Simulation summary

When Co4Fe5Ge (001) in C2/m is calculated with r²SCAN, the surface energy is 2.47 J m⁻².
When the (221) surface of Ca3SnF2 in Pnma is calculated with r²SCAN, the surface energy is 0.66 J m⁻².
When cubic SnTe (111) is calculated with r²SCAN+rVV10, the surface energy is 0.39 J m⁻².
When Sn2Cu2Y (102) in P4/nmm is calculated with r²SCAN, the surface energy is 0.85 J m⁻².
We ran r²SCAN on RuMgLaBaO6 (10-14) in R3 (remark: may be polar) and found that its surface energy is 1.34 J m⁻².
When the (111) surface of La5Pt2 in C2/c is calculated with r²SCAN, the surface energy is 0.86 J m⁻².
When Sc2CO (10-14) in R-3m is calculated with r²SCAN+rVV10, the surface energy is 1.50 J m⁻².
We ran r²SCAN+rVV10 on NdBr2Cl (001) in Pm and found that its surface energy is 0.22 J m⁻².
When GeSb3Se6 (0001) in R3 is calculated with r²SCAN+rVV10, the surface energy is 0.22 J m⁻².
We ran r²SCAN on Fe17Tm2C3 (10-11) in R-3m and found that its surface energy is 2.39 J m⁻².
We ran GGA-PBEsol on Be4IrV (311) in F-43m and found that its surface energy is 3.01 J m⁻².
We ran r²SCAN on Zn2Zr4O (20-1) in C2/m and found that its surface energy is 1.59 J m⁻².